Task: estimate the r²SCAN+rVV10 result for chromium-doped HfO₂ in the polar Pca2_1 phase, Cr on 18.8% of cation sites with compensating V_O on 4.69% of O sites (fully relaxed, single Hf₂₆Cr₆O₆₁ SQS).
Answer: V/N_cation 32.47 Å^3, average anion off-centring along the polar direction, relative to the fluorite sites 0.205 Å and M_tot per cell (spin only, FM start) 18 Bohr magnetons

Q: What does DD-r²SCAN give for Tc on Hf's site in monoclinic HfO2 (space group P21/c) (net spin 3 μB at charge 0 and 2 μB at charge -1)?
A: The ε(0/-1) − E_v is 4.41 eV and the E_c − ε(0/-1) is 2.17 eV.

Q: What does r²SCAN+rVV10//rev-vdW-DF2 give for the reaction BHN(CH3)2* → BN(CH3)2* + H* on Mo(111) (remark: the same calculation in rev-vdW-DF2 missed its lab check)?
A: The reaction barrier measured from the adsorbed reactant is 0.23 eV.

Task: estimate the HISS result for an O vacancy in the interfacial region of orthorhombic Hf₀.₅Zr₀.₅O₂(100) on amorphous SiO₂ (1.8 Å into the orthorhombic Hf0.5Zr0.5O2 from interface 2, total charge +1, reaction: H in the O vacancy → the vacancy + H on a nearby anion) (remark: one path at one site in one model; an end point may not be fully relaxed; may include a change elsewhere in the stack; the path dips below its start; not checked against measurements).
Answer: forward activation energy 2.22 eV and ΔE = E_final − E_initial 1.11 eV

Q: What does HISS give for a Si dangling bond (backed by three N) near the interface of SiO2 on Si3N4 (model 2) (5.4 Å into the amorphous Si3N4 from interface 1, Fermi level at the VBM of amorphous Si3N4, against H2 molecules) (remark: one site in one model; the defect moves or rebonds away from this site; not checked against measurements)?
A: The formation energy of the defect in charge state -1 relative to the same site passivated by hydrogen is 3.33 eV.

Q: What does r²SCAN+rVV10 on rev-vdW-DF2 geometries give for one Na atom on free-standing monolayer 1H-TaS2 with two S vacancies, one in each face and as close as they can be (remark: not checked against measurements; noisy, as this method makes the sheet falsely magnetic)?
A: The trans-sheet penetration energy barrier measured from the as-landed position is 3.37 eV.

Q: What does r²SCAN+rVV10 give for an inhibitor layer of butylamine (bound by BuNH2 → C4H10N* + ½ H2) on clean Cu(111) surface (1.48 nm² supercell, coverage of 0.7 molecules/nm²)?
A: The fraction of surface area covered by the molecules' vdW spheres is 0.20, the widest opening diameter is 8.7 Å and the mean thickness of the molecular layer, from the surface to each molecule's top atom is 5.0 Å.

Q: What does HSE06-D3(BJ)//r²SCAN+rVV10 give for the reaction Hf(HCOO)3* + F* → Hf vacancy + HfF(HCOO)3(g) at a top Hf atom (originally bonded to already come out onto the surface, 6.3 Å from its site, and has 6 F) on fluorinated m-HfO₂(1̄11) with 18.3 F/nm² (on a reconstructed surface, cell area 1.31 nm²) (remark: not checked against measurements; the surface has many rebuilt forms, and lower ones may exist; the surface is metastable, as it has a lower form)?
A: The desorption energy (E_des) of the etch product is 3.81 eV.

Q: What does ωB97X-D3(BJ) give for gaseous ZnMeCl⁺ (doublet, cation of: chloro(methyl)zinc)?
A: The net atomic charge of zinc in the Hirshfeld scheme is 0.76 e, the Hirshfeld (stockholder) charge of the coordinated methyl group is 0.36 e, the net atomic charge of chlorine in the Hirshfeld scheme is -0.12 e, the unpaired spin population on zinc from Hirshfeld analysis is 0.20, the net Hirshfeld spin population (α − β) on Me is 0.72 and the unpaired spin population on chlorine from Hirshfeld analysis is 0.08.

Task: estimate the RPBE on r²SCAN+rVV10 geometries result for single Mo atom on S-deficient freestanding monolayer 1T-SnS₂, with a closest pair of S atoms removed from the top and bottom surfaces (remark: the same calculation in r2SCAN+rVV10 missed its lab check; a lower state that displaces an atom of the sheet isn't counted).
Answer: E_bind at the most favourable binding site, free-atom reference, positive when bound 4.50 eV and most favourable site energy, adatom on the perfect sheet taken as zero -0.84 eV

Q: What does PBEsol give for a Sb dopant on an Al site (Sb_Al) in B2 RuAl (space group Pm3̄m, No. 221) (remark: not checked against measurements)?
A: The relaxation volume is 6.0 Å^3, the strain derivative of the formation energy under tensile biaxial strain in the (001) plane is -87 meV/% and the strain derivative of the defect formation energy under uniaxial tension along [100] is -29 meV/%.

Task: estimate the HSE06 ΔSCF on r²SCAN geometries result for the In-Ga pair (In_Ga–Gaᵢ) in β-Ga₂O₃ (charge +1, on the Ga site with 6 O at 1.94 to 2.07 Å, atom: In with 6 O at 2.09 to 2.22 Å, part of the defect) (remark: such values missed their lab check, which had only other elements).
Answer: In 3d core-level binding energy shift relative to substitutional In on the Ga site in charge state 0 0.36 eV

Q: What does transition-state theory on PBE0-D3(BJ) give for the gas-phase reaction SeH(iPr) → SeH2 + propene (remark: not checked against measurements)?
A: The log10 k∞ (s⁻¹) at 200 °C is -11.8, the log10 k∞ (s⁻¹) at 300 °C is -7.4 and the log10 k∞ (s⁻¹) at 400 °C is -4.2.

Task: estimate the scalar-relativistic PBE0 result for the H–Cr pair (neutral atoms, isolated) (energies in the center-of-mass system, classical scattering by the repulsive branch of the lowest state identified) (remark: not checked against measurements).
Answer: elastic momentum-transfer cross section Q_m at 100 eV 0.780 Å², elastic momentum-transfer cross section Q_m at 300 eV 0.355 Å², elastic momentum-transfer cross section Q_m at 1000 eV 0.117 Å² and elastic momentum-transfer cross section Q_m at 3000 eV 0.0322 Å²

Task: estimate the r²SCAN+rVV10 result for (Y, Ta) co-doped monoclinic HfO₂ (P21/c) with 6.25% Y and 6.25% Ta on the cation sites (fully relaxed, single Hf₂₈Y₂Ta₂O₆₄ SQS).
Answer: angle between the a and c axes of the monoclinic cell (β) 99.2 ° and V/N_cation 34.43 Å^3

Q: What does r²SCAN+rVV10 give for a free-standing (010) film of 7 cation layers cut from monoclinic (P21/c) ZrO2 (bare) (remark: this method missed its lab check)?
A: The bulk-referenced out-of-plane strain between cation planes 1 and 2 (labeled from the surface, two-face average) is -8.0 %, the bulk-referenced out-of-plane strain between cation planes 2 and 3 (labeled from the surface, two-face average) is 1.5 % and the bulk-referenced out-of-plane strain between cation planes 3 and 4 (labeled from the surface, two-face average) is -0.4 %.

Task: estimate the PBEsol ΔSCF on r²SCAN+rVV10 geometries result for an O atom (in C9H17HfN2O3; bonded to H and O; donating an H bond to O) of the adsorbed product of the step O-Hf(C5H5)(NMe2)2* + O3 → O-Hf(C5H5)(NMe2)(NMeCH2-OOOH)* (earlier: HfCp(NMe2)3 binds at O-H and loses NMe2 as HNMe2) on SiO₂(101) (α-cristobalite, single SiOH: 4.9 nm⁻²) (coverage 0.61 × 10¹⁴ cm⁻²) (remark: not checked against measurements; the product may have lower forms; less sure, as electrons probably drifted into a level that the hole pulls down).
Answer: O 1s core-level shift with respect to O bound to another O in gaseous O₃ -2.73 eV

Q: What does PBE0-D3(BJ)//ωB97X-D3(BJ) give for the gas-phase ion-pair formation e⁻ + SnH2Me2 → SnHMe2⁺ + H⁻ + e⁻ (remark: not checked against measurements)?
A: The thermochemical onset at 0 K is 9.20 eV.

Q: What does RPBE//rev-vdW-DF2 give for the reaction NO* → N* + O* on Mo/N-terminated β-Mo2N(001)?
A: The reaction barrier measured from the adsorbed reactant is 0.33 eV.

Task: estimate the r²SCAN on r²SCAN+rVV10 geometries result for an Al atom (bonded to O and 2 C, and to O of the surface) of intact adsorbed AlMe2(OiPr) on clean a-InGaZnO₄ slab (coverage 0.86 × 10¹⁴ cm⁻²) (remark: one small patch, and a learned potential made the glass).
Answer: Bader atomic charge q(Al) in the electronic ground state 2.36 e, q_Bader(Al) with the core hole (hole charge included) 2.57 e and adsorbate Bader electron gain in the core-hole state (overstates charge transfer) 0.20

Task: estimate the LAK + Boltzmann transport with a constant mean free path result for orthorhombic I (space group Immm, No. 71) (r2SCAN-relaxed structure, a < b < c) (remark: the same calculation in r2SCAN missed its lab check; without dispersion, so weakly bound layers or chains may lie too far apart; the lattice has imaginary phonons at 295 K in one or more functionals; so anisotropic that a polycrystal's value can lie far from the mean; numerically unsure, as it hardly conducts in one direction).
Answer: single-band carrier concentration at 295 K from the absolute value of the mean R_H 1.23 ×10²² cm⁻³

Task: estimate the r²SCAN+rVV10 result for layer-ordered wurtzite AlN with In on 16.7% of cation sites, all in every second (0001) cation layer (free of stress, Al₄₀In₈N₄₈ per cell, coherent 180° polarization switching through the hexagonal layered form).
Answer: volume per cation site at the transition state 21.17 Å^3, axial ratio c/a at the transition state 1.286 and calculated band gap (at the transition state) 2.76 eV

Task: estimate the r²SCAN-D4/SMD//B3LYP-D4 result for the wet chemical oxidation of the Si-Ge bond in SiGe (cluster model SiHF₂-GeH₃) by HO₂⁻ in water (with 3 extra water molecules treated explicitly, 1 mol L⁻¹ etchant, oxidation via a multistep mechanism) (remark: this method missed its lab check; no saddle was found, so a constrained structure stands in for it; in ωB97M-V/SMD it lies below a neighboring minimum, so is no barrier from that side).
Answer: relative Gibbs energy of TS1 (Si-O formation, 25 °C, separated reactants taken as zero) 18.8 kJ/mol

Q: What does ωB97M-V//ωB97X-D3(BJ) give for the silyl-transfer reaction HfCl₄ + SiH₂Cl₂ → Hf(SiHCl₂)Cl₃ + HCl in the gas phase?
A: The Eckart tunnelling correction κ for the highest-energy TS at 100 °C is 1.1, the Eckart tunnelling correction κ for the highest-energy TS at 200 °C is 1, the Eckart tunnelling correction κ for the highest-energy TS at 300 °C is 1 and the Eckart tunnelling correction κ for the highest-energy TS at 400 °C is 1.